Relaxed structures from a DFT study of these cases:
- H2 adsorbed on β-Si3N4(0001) with 6.0 OH and 6.0 NH per nm², carrying the product of O-H* + Ru(EtCp)(NC4H4) → O-Ru(EtCp)* + pyrrole
- the reaction Ru(EtCp)* + H2 → RuH(EtCp)* + H* (with that H on an atom that held the fragment) on β-Si3N4(0001) with 6.0 OH and 6.0 NH per nm², carrying the product of O-H* + Ru(EtCp)(NC4H4) → O-Ru(EtCp)* + pyrrole
- the reaction Ru(EtCp)* + H2 → RuH* + EtCpH on β-Si3N4(0001) with 6.0 OH and 6.0 NH per nm², carrying the product of O-H* + Ru(EtCp)(NC4H4) → O-Ru(EtCp)* + pyrrole

They can include metastable forms and reference structures, such as a clean host or a free molecule. Learned potentials proposed many of the starting structures, and made any amorphous part.

A slab (C7H46N60O9RuSi45), relaxed in r2SCAN+rVV10 with the first 60 atoms held:
168
Lattice="13.1581 0 0 -6.5791 11.3953 0 0 0 27.5" pbc="T T F"
H 10.907 0.976 6
H 6.859 1.361 6
H 1.971 1.461 6
H 4.328 4.775 6
H 0.28 5.159 6
H 8.55 5.26 6
H -2.251 8.573 6
H 6.859 8.958 6
H 1.971 9.058 6
H 4.546 1.866 6.36
H -0.657 2.727 6.36
H 9.268 3.005 6.359
H -2.033 5.664 6.36
H 5.922 6.525 6.36
H 2.69 6.803 6.359
H 4.546 9.463 6.36
H -0.657 10.323 6.36
H -3.89 10.602 6.359
N 8.772 0 7.197
Si 10.487 0.212 7.197
Si 7.731 1.378 7.197
Si 1.52 2.207 7.197
N -0.203 2.392 7.197
N 4.609 2.426 7.197
N 8.752 2.779 7.197
N 2.193 3.798 7.197
Si 3.908 4.011 7.197
Si 1.152 5.177 7.197
Si 8.099 6.006 7.197
N -1.97 6.225 7.197
N 6.376 6.19 7.197
N 2.173 6.577 7.197
N -4.386 7.597 7.197
Si -2.672 7.809 7.197
Si 7.731 8.975 7.197
Si 1.52 9.804 7.197
N -0.203 9.989 7.197
N 4.609 10.023 7.197
N -4.406 10.375 7.197
N 4.386 0 8.649
N 10.985 1.02 8.649
N 1.97 1.372 8.649
N 6.782 1.406 8.649
Si 5.059 1.591 8.649
Si -1.152 2.42 8.649
Si 9.251 3.586 8.649
N -2.193 3.798 8.649
N 4.406 4.818 8.649
N 0.203 5.205 8.649
N 8.549 5.171 8.649
Si -1.52 5.39 8.649
Si 5.427 6.218 8.649
Si 2.672 7.384 8.649
N 4.386 7.597 8.649
N -2.173 8.617 8.649
N 1.97 8.969 8.649
N 6.782 9.003 8.649
Si 5.059 9.188 8.649
Si -1.152 10.017 8.649
Si -3.908 11.183 8.649
N 8.779 0.002 10.113
Si 10.497 0.199 10.097
Si 7.738 1.384 10.1
Si 1.502 2.206 10.102
N -0.224 2.4 10.101
N 4.616 2.413 10.101
N 8.755 2.797 10.104
N 2.189 3.796 10.12
Si 3.909 3.998 10.097
Si 1.159 5.187 10.098
Si 8.081 6.005 10.104
N -1.972 6.206 10.096
N 6.358 6.19 10.1
N 2.184 6.588 10.096
N 8.767 7.595 10.147
Si -2.668 7.797 10.099
Si 7.739 8.991 10.101
Si 1.512 9.807 10.094
N -0.214 9.994 10.099
N 4.627 10.009 10.1
N -4.398 10.389 10.096
N 10.998 0.995 11.55
N 6.798 1.389 11.55
N 4.384 4.814 11.542
N 0.214 5.229 11.547
N -2.185 8.602 11.539
N 1.989 8.984 11.533
N 4.383 -0.001 11.635
N 1.934 1.371 11.554
Si 5.077 1.586 11.567
Si -1.164 2.41 11.567
Si 9.234 3.601 11.571
N 8.522 5.185 11.568
Si -1.506 5.388 11.558
Si 5.407 6.199 11.558
Si 2.67 7.402 11.554
N 6.808 9.02 11.56
Si 5.081 9.178 11.557
Si -1.162 10.005 11.563
Si -3.908 11.204 11.558
N 10.955 3.799 11.672
N 4.39 7.595 11.658
N 4.593 2.484 12.928
N -0.16 9.969 12.944
Si 10.464 0.218 13.007
Si 7.709 1.326 13.019
Si 1.548 2.214 13.03
N -0.164 2.433 12.968
N 8.733 2.713 12.969
Si 3.888 4.019 13.014
Si 1.148 5.162 13.014
Si 8.099 6.006 13.044
N 6.407 6.235 12.962
N -2.026 6.251 12.957
N 2.176 6.539 12.964
Si -2.641 7.858 13.034
Si 7.724 8.972 13.042
Si 1.521 9.794 13.002
N 4.557 10.031 12.967
N -4.38 10.324 12.97
N 2.193 11.373 13.134
N 2.187 3.804 13.156
N -4.382 7.598 13.322
H 9.505 2.615 13.629
H -0.468 3.151 13.626
H -2.494 5.621 13.605
H 2.949 6.441 13.622
H 6.08 6.941 13.621
H 4.043 9.41 13.593
H -3.569 10.18 13.581
H 4.705 1.985 13.802
H -0.712 9.684 13.761
H 1.921 0.392 14.13
H 8.381 4.147 14.14
H 5.903 9.573 14.057
H 11.841 1.415 14.21
H -0.565 5.794 14.205
H 1.843 8.023 14.236
O 10.931 1.084 14.311
O 2.004 1.344 14.329
O 4.343 4.886 14.325
O 8.563 5.092 14.314
O 0.157 5.152 14.314
H 5.272 5.155 14.269
O -2.201 8.773 14.269
O 2.028 8.973 14.323
O 6.657 8.982 14.275
O 6.76 1.385 14.356
H 6.731 0.554 14.838
H -2.58 6.625 15.655
Ru -3.581 8.061 15.709
H -2.418 11.251 15.746
H -3.396 6.356 15.813
H -5.077 10.596 15.937
H -0.583 9.569 16.166
C -4.617 9.789 16.485
H 6.872 8.296 16.697
C -2.252 10.83 16.742
H -0.115 11.183 16.75
C 7.886 8.579 16.926
C -0.812 10.354 16.888
C -3.28 9.773 16.99
H 4.132 0.254 17.445
C -4.351 7.838 17.706
C -3.103 8.556 17.725
H -0.62 9.959 17.887
H 8.62 6.883 18.172
H -2.199 8.24 18.221

A slab (C7H44N60O9RuSi45), relaxed in r2SCAN+rVV10 with the first 60 atoms held:
166
Lattice="13.1581 0 0 -6.5791 11.3953 0 0 0 27.5" pbc="T T F"
H 10.907 0.976 6
H 6.859 1.361 6
H 1.971 1.461 6
H 4.328 4.775 6
H 0.28 5.159 6
H 8.55 5.26 6
H -2.251 8.573 6
H 6.859 8.958 6
H 1.971 9.058 6
H 4.546 1.866 6.36
H -0.657 2.727 6.36
H 9.268 3.005 6.359
H -2.033 5.664 6.36
H 5.922 6.525 6.36
H 2.69 6.803 6.359
H 4.546 9.463 6.36
H -0.657 10.323 6.36
H -3.89 10.602 6.359
N 8.772 0 7.197
Si 10.487 0.212 7.197
Si 7.731 1.378 7.197
Si 1.52 2.207 7.197
N -0.203 2.392 7.197
N 4.609 2.426 7.197
N 8.752 2.779 7.197
N 2.193 3.798 7.197
Si 3.908 4.011 7.197
Si 1.152 5.177 7.197
Si 8.099 6.006 7.197
N -1.97 6.225 7.197
N 6.376 6.19 7.197
N 2.173 6.577 7.197
N -4.386 7.597 7.197
Si -2.672 7.809 7.197
Si 7.731 8.975 7.197
Si 1.52 9.804 7.197
N -0.203 9.989 7.197
N 4.609 10.023 7.197
N -4.406 10.375 7.197
N 4.386 0 8.649
N 10.985 1.02 8.649
N 1.97 1.372 8.649
N 6.782 1.406 8.649
Si 5.059 1.591 8.649
Si -1.152 2.42 8.649
Si 9.251 3.586 8.649
N -2.193 3.798 8.649
N 4.406 4.818 8.649
N 0.203 5.205 8.649
N 8.549 5.171 8.649
Si -1.52 5.39 8.649
Si 5.427 6.218 8.649
Si 2.672 7.384 8.649
N 4.386 7.597 8.649
N -2.173 8.617 8.649
N 1.97 8.969 8.649
N 6.782 9.003 8.649
Si 5.059 9.188 8.649
Si -1.152 10.017 8.649
Si -3.908 11.183 8.649
N 8.773 0.003 10.122
Si 10.493 0.201 10.099
Si 7.739 1.392 10.101
Si 1.505 2.209 10.098
N -0.221 2.401 10.1
N 4.614 2.406 10.103
N 8.768 2.79 10.099
N 2.193 3.799 10.123
Si 3.915 3.994 10.099
Si 1.16 5.19 10.099
Si 8.083 6.006 10.097
N -1.965 6.21 10.103
N 6.357 6.191 10.1
N 2.188 6.588 10.099
N 8.768 7.595 10.113
Si -2.671 7.798 10.1
Si 7.739 8.986 10.096
Si 1.508 9.808 10.095
N -0.219 9.99 10.099
N 4.615 10.008 10.099
N -4.398 10.388 10.098
N 8.52 5.168 11.546
N -2.186 8.6 11.549
N 1.979 8.984 11.536
N 6.797 9.023 11.545
N 11 0.998 11.551
N 1.941 1.376 11.551
N 6.8 1.429 11.554
Si 5.079 1.576 11.566
Si -1.164 2.413 11.563
Si 9.246 3.601 11.563
N 4.417 4.788 11.553
N 0.222 5.232 11.554
Si -1.501 5.398 11.572
Si 5.416 6.198 11.564
Si 2.673 7.406 11.556
Si 5.078 9.184 11.56
Si -1.162 9.994 11.566
Si -3.915 11.199 11.56
N -2.191 3.807 11.669
N 4.393 7.594 11.662
N -2.197 11.389 11.658
N -0.136 9.99 12.921
Si 10.478 0.224 13.019
Si 7.727 1.347 13.026
Si 1.536 2.218 13.017
N -0.167 2.428 12.971
N 4.566 2.434 12.974
N 8.763 2.723 12.964
Si 3.893 4.013 13.019
Si 1.158 5.163 13.017
Si 8.114 6.01 13.01
N 6.407 6.206 12.975
N -2.003 6.26 12.986
N 2.19 6.534 12.967
Si -2.69 7.838 13.028
Si 7.729 8.95 13.009
Si 1.543 9.814 13.002
N 4.576 10.041 12.97
N -4.411 10.332 12.968
N 8.762 7.588 13.119
N 2.194 3.799 13.153
N 2.205 11.394 13.161
H 4.099 1.809 13.631
H 9.534 2.633 13.625
H -0.47 3.147 13.628
H -2.482 5.636 13.636
H 2.968 6.435 13.619
H 6.111 6.932 13.627
H 4.099 9.42 13.624
H -3.632 10.233 13.621
H -0.592 10.254 13.791
H 1.878 0.427 14.22
H 11.86 1.409 14.228
H 6.017 1.977 14.212
H 8.46 4.227 14.225
H 5.271 5.203 14.225
H -0.547 5.785 14.229
H 1.875 8.023 14.19
H 6.02 9.55 14.23
O 10.948 1.088 14.323
O 2.052 1.379 14.321
O 6.767 1.371 14.344
O 4.358 4.88 14.323
O 0.18 5.145 14.326
O 8.642 5.178 14.313
O -2.289 8.718 14.321
O 6.749 8.913 14.317
O 2.069 8.97 14.305
Ru -1.72 9.379 16.029
H 0.975 10.238 16.145
H 1.11 7.59 16.496
H 5.632 0.671 16.601
H -1.121 6.366 16.75
C 0.104 10.104 16.769
C -0.917 11.073 17.02
H 0.257 5.462 17.375
C 0.521 7.609 17.417
C -0.252 8.885 17.445
C -0.344 6.358 17.519
C -1.904 10.47 17.854
C -1.499 9.129 18.117
H 1.247 7.626 18.24
H -2.827 10.928 18.175
H -0.835 6.287 18.491
H -2.071 8.399 18.668

A slab (H36N60O9RuSi45), relaxed in r2SCAN+rVV10 with the first 60 atoms held:
151
Lattice="13.1581 0 0 -6.5791 11.3953 0 0 0 27.5" pbc="T T F"
H 10.907 0.976 6
H 6.859 1.361 6
H 1.971 1.461 6
H 4.328 4.775 6
H 0.28 5.159 6
H 8.55 5.26 6
H -2.251 8.573 6
H 6.859 8.958 6
H 1.971 9.058 6
H 4.546 1.866 6.36
H -0.657 2.727 6.36
H 9.268 3.005 6.359
H -2.033 5.664 6.36
H 5.922 6.525 6.36
H 2.69 6.803 6.359
H 4.546 9.463 6.36
H -0.657 10.323 6.36
H -3.89 10.602 6.359
N 8.772 0 7.197
Si 10.487 0.212 7.197
Si 7.731 1.378 7.197
Si 1.52 2.207 7.197
N -0.203 2.392 7.197
N 4.609 2.426 7.197
N 8.752 2.779 7.197
N 2.193 3.798 7.197
Si 3.908 4.011 7.197
Si 1.152 5.177 7.197
Si 8.099 6.006 7.197
N -1.97 6.225 7.197
N 6.376 6.19 7.197
N 2.173 6.577 7.197
N -4.386 7.597 7.197
Si -2.672 7.809 7.197
Si 7.731 8.975 7.197
Si 1.52 9.804 7.197
N -0.203 9.989 7.197
N 4.609 10.023 7.197
N -4.406 10.375 7.197
N 4.386 0 8.649
N 10.985 1.02 8.649
N 1.97 1.372 8.649
N 6.782 1.406 8.649
Si 5.059 1.591 8.649
Si -1.152 2.42 8.649
Si 9.251 3.586 8.649
N -2.193 3.798 8.649
N 4.406 4.818 8.649
N 0.203 5.205 8.649
N 8.549 5.171 8.649
Si -1.52 5.39 8.649
Si 5.427 6.218 8.649
Si 2.672 7.384 8.649
N 4.386 7.597 8.649
N -2.173 8.617 8.649
N 1.97 8.969 8.649
N 6.782 9.003 8.649
Si 5.059 9.188 8.649
Si -1.152 10.017 8.649
Si -3.908 11.183 8.649
Si 10.492 0.198 10.101
Si 7.739 1.396 10.101
Si 1.502 2.21 10.097
N -0.223 2.391 10.101
N 4.62 2.416 10.098
N 8.77 2.788 10.098
N 2.194 3.798 10.115
Si 3.913 4 10.096
Si 1.159 5.184 10.103
Si 8.088 6.006 10.101
N -1.96 6.207 10.098
N 6.361 6.196 10.096
N 2.189 6.587 10.1
N -4.385 7.596 10.116
Si -2.663 7.795 10.105
Si 7.744 8.987 10.098
Si 1.495 9.809 10.093
N -0.227 9.998 10.101
N 4.611 10.003 10.102
N -4.4 10.394 10.1
N 2.19 11.394 10.133
N 4.413 4.801 11.546
N 8.518 5.167 11.548
Si 2.684 7.404 11.546
N 4.366 0.021 11.636
N 10.997 0.979 11.561
N 1.926 1.386 11.555
N 6.804 1.439 11.557
Si 5.079 1.596 11.561
Si -1.166 2.399 11.565
Si 9.253 3.607 11.561
N -2.186 3.788 11.641
N 0.232 5.231 11.561
Si -1.497 5.381 11.562
Si 5.43 6.201 11.562
N -2.171 8.596 11.553
N 1.928 8.966 11.554
N 6.809 9.034 11.555
Si 5.093 9.184 11.561
Si -1.204 10.014 11.551
Si -3.928 11.213 11.564
N 4.398 7.598 11.653
N -2.042 6.225 12.92
N -0.2 10.154 12.937
Si 10.47 0.21 13.03
Si 7.737 1.365 13.027
Si 1.532 2.24 13.019
N -0.174 2.435 12.978
N 4.561 2.449 12.968
N 8.783 2.715 12.959
Si 3.887 4.024 13.011
Si 1.144 5.193 13.041
Si 8.144 6.019 13.022
N 6.429 6.223 12.962
N 2.221 6.561 12.995
Si -2.655 7.799 13.043
Si 7.751 8.958 13.021
Si 1.477 9.836 12.978
N 4.554 10.027 12.964
N -4.39 10.342 12.98
N 2.187 3.824 13.132
N -4.374 7.605 13.136
N 2.191 11.374 13.193
H 4.1 1.829 13.634
H 9.531 2.67 13.649
H -0.504 3.13 13.647
H 3.04 6.36 13.576
H 6.121 6.928 13.63
H -3.601 10.238 13.621
H -0.502 10.901 13.564
H 4.217 9.395 13.684
H -2.148 5.659 13.754
H 1.844 7.803 13.892
H 1.901 0.46 14.243
H 5.268 5.209 14.234
O 1.643 8.748 14.247
O 10.942 1.058 14.339
O 2.066 1.415 14.319
O 6.761 1.355 14.332
H 11.854 1.381 14.261
H 6.037 1.998 14.262
H 8.392 4.253 14.306
O 4.346 4.91 14.304
O 8.614 5.193 14.343
O -2.128 8.611 14.318
O 6.773 8.918 14.331
H 6.117 9.626 14.338
O 0.206 5.206 14.362
H -0.062 6.088 14.706
Ru -0.315 8.745 14.909
H -0.223 7.561 15.962

A slab (H36N60O9RuSi45, net moment 2 μB), relaxed in r2SCAN+rVV10 with the first 60 atoms held:
151
Lattice="13.1581 0 0 -6.5791 11.3953 0 0 0 27.5" pbc="T T F"
H 10.907 0.976 6
H 6.859 1.361 6
H 1.971 1.461 6
H 4.328 4.775 6
H 0.28 5.159 6
H 8.55 5.26 6
H -2.251 8.573 6
H 6.859 8.958 6
H 1.971 9.058 6
H 4.546 1.866 6.36
H -0.657 2.727 6.36
H 9.268 3.005 6.359
H -2.033 5.664 6.36
H 5.922 6.525 6.36
H 2.69 6.803 6.359
H 4.546 9.463 6.36
H -0.657 10.323 6.36
H -3.89 10.602 6.359
N 8.772 0 7.197
Si 10.487 0.212 7.197
Si 7.731 1.378 7.197
Si 1.52 2.207 7.197
N -0.203 2.392 7.197
N 4.609 2.426 7.197
N 8.752 2.779 7.197
N 2.193 3.798 7.197
Si 3.908 4.011 7.197
Si 1.152 5.177 7.197
Si 8.099 6.006 7.197
N -1.97 6.225 7.197
N 6.376 6.19 7.197
N 2.173 6.577 7.197
N -4.386 7.597 7.197
Si -2.672 7.809 7.197
Si 7.731 8.975 7.197
Si 1.52 9.804 7.197
N -0.203 9.989 7.197
N 4.609 10.023 7.197
N -4.406 10.375 7.197
N 4.386 0 8.649
N 10.985 1.02 8.649
N 1.97 1.372 8.649
N 6.782 1.406 8.649
Si 5.059 1.591 8.649
Si -1.152 2.42 8.649
Si 9.251 3.586 8.649
N -2.193 3.798 8.649
N 4.406 4.818 8.649
N 0.203 5.205 8.649
N 8.549 5.171 8.649
Si -1.52 5.39 8.649
Si 5.427 6.218 8.649
Si 2.672 7.384 8.649
N 4.386 7.597 8.649
N -2.173 8.617 8.649
N 1.97 8.969 8.649
N 6.782 9.003 8.649
Si 5.059 9.188 8.649
Si -1.152 10.017 8.649
Si -3.908 11.183 8.649
N 8.77 -0.001 10.129
Si 10.493 0.2 10.1
Si 7.74 1.395 10.099
Si 1.503 2.208 10.098
N -0.221 2.395 10.1
N 4.618 2.412 10.1
N 8.77 2.789 10.101
N 2.193 3.797 10.114
Si 3.912 3.997 10.095
Si 1.157 5.184 10.104
Si 8.087 6.008 10.099
N -1.96 6.211 10.101
N 6.36 6.196 10.096
N 2.189 6.586 10.099
N -4.387 7.597 10.112
Si -2.667 7.796 10.105
Si 7.742 8.988 10.098
Si 1.5 9.808 10.091
N -0.224 9.993 10.102
N 4.608 10.005 10.099
N -4.397 10.393 10.101
N 4.414 4.797 11.544
N 8.514 5.167 11.546
Si 2.685 7.396 11.548
N 1.946 8.966 11.545
N 6.799 9.037 11.547
N 10.998 0.991 11.555
N 1.934 1.38 11.553
N 6.803 1.428 11.555
Si 5.079 1.592 11.563
Si -1.164 2.411 11.565
Si 9.253 3.611 11.563
N 0.231 5.233 11.563
Si -1.497 5.398 11.574
Si 5.425 6.199 11.56
N -2.186 8.603 11.556
Si 5.085 9.185 11.558
Si -1.196 10.001 11.552
Si -3.924 11.205 11.569
N 4.377 0.011 11.653
N -2.186 3.801 11.653
N 4.397 7.597 11.652
N -2.032 6.26 12.935
Si 10.477 0.223 13.022
Si 7.738 1.372 13.022
Si 1.536 2.235 13.016
N -0.17 2.433 12.976
N 4.57 2.446 12.971
N 8.773 2.729 12.964
Si 3.891 4.02 13.009
Si 1.15 5.186 13.041
Si 8.124 6.013 13.018
N 6.411 6.209 12.967
N 2.224 6.554 12.995
Si -2.701 7.822 13.05
Si 7.73 8.96 13.016
Si 1.531 9.835 12.972
N 4.549 10.035 12.957
N -0.178 10.09 12.956
N -4.402 10.338 12.981
N 2.194 3.817 13.121
N 8.748 7.599 13.108
N 2.196 11.39 13.173
H -0.465 10.871 13.549
H 4.101 1.827 13.633
H -0.489 3.135 13.644
H 3.043 6.355 13.576
H 6.11 6.923 13.63
H -3.623 10.219 13.634
H 9.523 2.677 13.652
H 4.211 9.41 13.683
H -2.149 5.687 13.763
H 1.936 7.878 13.944
H 1.904 0.458 14.245
H 5.264 5.207 14.234
O 10.942 1.068 14.335
O 6.758 1.326 14.325
O 2.072 1.412 14.317
H 11.853 1.395 14.26
H 6.029 1.964 14.266
H 8.397 4.259 14.312
O 4.344 4.901 14.307
O 8.611 5.201 14.342
O 1.786 8.824 14.278
O 6.754 8.913 14.327
O 0.205 5.153 14.357
O -2.279 8.659 14.357
H 6.107 9.628 14.351
H -0.04 6.029 14.742
Ru -0.362 8.565 14.66
H -0.28 7.43 15.816

A slab (C7H44N60O9RuSi45), relaxed in r2SCAN+rVV10 with the first 60 atoms held:
166
Lattice="13.1581 0 0 -6.5791 11.3953 0 0 0 27.5" pbc="T T F"
H 10.907 0.976 6
H 6.859 1.361 6
H 1.971 1.461 6
H 4.328 4.775 6
H 0.28 5.159 6
H 8.55 5.26 6
H -2.251 8.573 6
H 6.859 8.958 6
H 1.971 9.058 6
H 4.546 1.866 6.36
H -0.657 2.727 6.36
H 9.268 3.005 6.359
H -2.033 5.664 6.36
H 5.922 6.525 6.36
H 2.69 6.803 6.359
H 4.546 9.463 6.36
H -0.657 10.323 6.36
H -3.89 10.602 6.359
N 8.772 0 7.197
Si 10.487 0.212 7.197
Si 7.731 1.378 7.197
Si 1.52 2.207 7.197
N -0.203 2.392 7.197
N 4.609 2.426 7.197
N 8.752 2.779 7.197
N 2.193 3.798 7.197
Si 3.908 4.011 7.197
Si 1.152 5.177 7.197
Si 8.099 6.006 7.197
N -1.97 6.225 7.197
N 6.376 6.19 7.197
N 2.173 6.577 7.197
N -4.386 7.597 7.197
Si -2.672 7.809 7.197
Si 7.731 8.975 7.197
Si 1.52 9.804 7.197
N -0.203 9.989 7.197
N 4.609 10.023 7.197
N -4.406 10.375 7.197
N 4.386 0 8.649
N 10.985 1.02 8.649
N 1.97 1.372 8.649
N 6.782 1.406 8.649
Si 5.059 1.591 8.649
Si -1.152 2.42 8.649
Si 9.251 3.586 8.649
N -2.193 3.798 8.649
N 4.406 4.818 8.649
N 0.203 5.205 8.649
N 8.549 5.171 8.649
Si -1.52 5.39 8.649
Si 5.427 6.218 8.649
Si 2.672 7.384 8.649
N 4.386 7.597 8.649
N -2.173 8.617 8.649
N 1.97 8.969 8.649
N 6.782 9.003 8.649
Si 5.059 9.188 8.649
Si -1.152 10.017 8.649
Si -3.908 11.183 8.649
N 8.774 0.004 10.119
Si 10.493 0.2 10.099
Si 7.738 1.391 10.101
Si 1.505 2.208 10.099
N -0.221 2.401 10.1
N 4.614 2.406 10.102
N 8.767 2.79 10.099
N 2.193 3.798 10.123
Si 3.914 3.994 10.099
Si 1.161 5.19 10.099
Si 8.082 6.006 10.097
N -1.967 6.21 10.1
N 6.357 6.192 10.1
N 2.187 6.59 10.1
N 8.767 7.595 10.117
Si -2.671 7.799 10.1
Si 7.738 8.987 10.097
Si 1.51 9.809 10.097
N -0.217 9.991 10.098
N 4.617 10.008 10.1
N -4.397 10.389 10.099
N 8.519 5.169 11.547
N -2.188 8.601 11.548
N 1.981 8.988 11.54
N 11.002 0.996 11.55
N 1.938 1.374 11.553
N 6.8 1.43 11.554
Si 5.08 1.579 11.567
Si -1.165 2.411 11.562
Si 9.244 3.599 11.562
N 4.415 4.79 11.552
N 0.22 5.229 11.552
Si -1.502 5.394 11.565
Si 5.413 6.2 11.562
Si 2.669 7.409 11.559
N 6.799 9.026 11.55
Si 5.078 9.184 11.562
Si -1.162 9.994 11.563
Si -3.911 11.199 11.561
N -2.193 3.804 11.666
N 4.391 7.595 11.663
N -2.195 11.391 11.655
N -0.138 9.989 12.918
Si 10.476 0.224 13.018
Si 7.722 1.345 13.028
Si 1.535 2.219 13.018
N -0.168 2.43 12.97
N 4.562 2.44 12.969
N 8.76 2.725 12.967
Si 3.889 4.017 13.018
Si 1.154 5.166 13.017
Si 8.113 6.013 13.008
N 6.408 6.215 12.971
N -2.01 6.255 12.972
N 2.182 6.537 12.965
Si -2.68 7.84 13.031
Si 7.734 8.951 13.012
Si 1.541 9.816 13.01
N 4.574 10.039 12.975
N -4.396 10.327 12.973
N 8.768 7.589 13.143
N 8.784 0 13.15
N 2.19 3.801 13.157
H 4.113 1.816 13.638
H 9.538 2.621 13.619
H -0.472 3.151 13.624
H -2.476 5.631 13.63
H 2.951 6.451 13.629
H 6.107 6.942 13.62
H 4.089 9.42 13.624
H -3.612 10.222 13.617
H -0.621 10.191 13.784
H 1.879 0.422 14.206
H 11.862 1.414 14.217
H 8.446 4.201 14.172
H 5.271 5.205 14.219
H -0.547 5.806 14.231
H 1.844 8.043 14.246
H 6.01 9.549 14.213
O 10.949 1.093 14.318
O 2.045 1.374 14.32
O 6.772 1.359 14.349
H 6.036 1.984 14.259
O 4.358 4.886 14.32
O 0.169 5.151 14.325
O 8.615 5.153 14.308
O -2.213 8.73 14.303
O 6.747 8.921 14.317
O 2.055 8.987 14.323
Ru -2.046 8.118 16.139
H -3.113 5.512 16.165
H 7.924 7.145 16.347
H -0.487 5.834 16.813
C -2.693 6.263 16.818
H -4.832 9.612 16.798
C -1.311 6.434 17.17
C 8.233 7.516 17.328
H 6.731 9.07 17.305
C -3.453 7.306 17.46
C 7.798 8.965 17.501
C -1.215 7.563 18.04
H 7.728 6.883 18.069
C -2.521 8.098 18.215
H -0.301 7.981 18.432
H -5.165 9.326 18.512
H -2.76 8.997 18.761

A slab (C7H46N60O9RuSi45), relaxed in r2SCAN+rVV10 with the first 60 atoms held:
168
Lattice="13.1581 0 0 -6.5791 11.3953 0 0 0 27.5" pbc="T T F"
H 10.907 0.976 6
H 6.859 1.361 6
H 1.971 1.461 6
H 4.328 4.775 6
H 0.28 5.159 6
H 8.55 5.26 6
H -2.251 8.573 6
H 6.859 8.958 6
H 1.971 9.058 6
H 4.546 1.866 6.36
H -0.657 2.727 6.36
H 9.268 3.005 6.359
H -2.033 5.664 6.36
H 5.922 6.525 6.36
H 2.69 6.803 6.359
H 4.546 9.463 6.36
H -0.657 10.323 6.36
H -3.89 10.602 6.359
N 8.772 0 7.197
Si 10.487 0.212 7.197
Si 7.731 1.378 7.197
Si 1.52 2.207 7.197
N -0.203 2.392 7.197
N 4.609 2.426 7.197
N 8.752 2.779 7.197
N 2.193 3.798 7.197
Si 3.908 4.011 7.197
Si 1.152 5.177 7.197
Si 8.099 6.006 7.197
N -1.97 6.225 7.197
N 6.376 6.19 7.197
N 2.173 6.577 7.197
N -4.386 7.597 7.197
Si -2.672 7.809 7.197
Si 7.731 8.975 7.197
Si 1.52 9.804 7.197
N -0.203 9.989 7.197
N 4.609 10.023 7.197
N -4.406 10.375 7.197
N 4.386 0 8.649
N 10.985 1.02 8.649
N 1.97 1.372 8.649
N 6.782 1.406 8.649
Si 5.059 1.591 8.649
Si -1.152 2.42 8.649
Si 9.251 3.586 8.649
N -2.193 3.798 8.649
N 4.406 4.818 8.649
N 0.203 5.205 8.649
N 8.549 5.171 8.649
Si -1.52 5.39 8.649
Si 5.427 6.218 8.649
Si 2.672 7.384 8.649
N 4.386 7.597 8.649
N -2.173 8.617 8.649
N 1.97 8.969 8.649
N 6.782 9.003 8.649
Si 5.059 9.188 8.649
Si -1.152 10.017 8.649
Si -3.908 11.183 8.649
N 8.774 0.009 10.114
Si 10.493 0.202 10.098
Si 7.741 1.397 10.099
Si 1.508 2.207 10.1
N -0.219 2.394 10.101
N 4.614 2.412 10.096
N 8.77 2.795 10.101
N 2.195 3.794 10.119
Si 3.914 3.998 10.098
Si 1.159 5.183 10.097
Si 8.077 6.005 10.097
N -1.962 6.216 10.102
N 6.353 6.191 10.102
N 2.177 6.59 10.102
N 8.765 7.592 10.112
Si -2.676 7.799 10.09
Si 7.732 8.982 10.096
Si 1.515 9.813 10.099
N -0.215 9.985 10.099
N 4.614 10.011 10.097
N -4.396 10.383 10.105
N 10.999 1.001 11.548
N 6.801 1.44 11.548
N 4.408 4.798 11.55
N 0.214 5.184 11.541
N 8.516 5.175 11.55
N -2.209 8.625 11.536
N 1.996 9.004 11.549
N 6.782 8.99 11.538
N 4.391 0.008 11.644
N 1.95 1.372 11.563
Si 5.082 1.591 11.557
Si -1.168 2.415 11.56
Si 9.244 3.608 11.567
Si -1.497 5.399 11.568
Si 5.404 6.208 11.566
Si 2.651 7.407 11.566
Si 5.065 9.178 11.557
Si -1.16 10.008 11.561
Si -3.904 11.19 11.568
N -2.194 3.811 11.673
N 4.375 7.596 11.661
N 2.111 6.55 12.935
N -0.144 9.991 12.923
Si 10.467 0.228 13.013
Si 7.722 1.365 13.022
Si 1.532 2.235 12.993
N -0.172 2.423 12.976
N 4.56 2.456 12.952
N 8.757 2.742 12.972
Si 3.884 4.038 13.019
Si 1.142 5.171 13.009
Si 8.104 6.011 13.013
N 6.399 6.207 12.975
N -1.992 6.295 12.955
Si -2.719 7.83 12.977
Si 7.714 8.963 13.004
Si 1.539 9.822 13.008
N 4.569 10.044 12.969
N -4.411 10.325 12.964
N 8.774 0.017 13.133
N 2.185 3.805 13.138
N 8.747 7.599 13.125
H 4.148 1.817 13.627
H 9.529 2.643 13.63
H -0.473 3.161 13.613
H 6.083 6.908 13.644
H 4.112 9.424 13.636
H -2.313 5.686 13.704
H 2.5 6.893 13.805
H -0.551 10.327 13.793
H -4.471 10.932 13.779
H 11.858 1.412 14.198
H 8.46 4.242 14.241
H 6.016 9.591 14.218
O 10.947 1.09 14.316
O 2.048 1.349 14.3
O 6.763 1.373 14.337
H 6.048 2.021 14.254
O 0.196 5.064 14.338
H 5.265 5.161 14.281
O 8.627 5.196 14.329
O -2.217 8.665 14.324
O 2.055 8.968 14.316
O 6.76 8.972 14.329
O 4.354 4.837 14.358
H -2.697 9.494 14.447
H -0.302 5.86 14.594
H 2.064 1.84 15.126
H 1.532 9.154 15.126
H -0.25 9.845 15.706
Ru -0.701 8.257 15.874
H -3.774 6.895 16.35
H -1.491 5.356 16.386
H 1.093 6.124 16.643
H -3.623 9.442 16.642
C -1.133 6.282 16.811
C 0.232 6.681 16.985
H 8.033 8.734 17.237
C -1.948 7.337 17.323
C -3.443 7.373 17.276
C -4.046 8.769 17.391
C 0.283 7.911 17.716
C -1.073 8.331 17.914
H -3.825 6.746 18.091
H 1.172 8.416 18.06
H -3.857 9.208 18.372
H -1.393 9.236 18.408
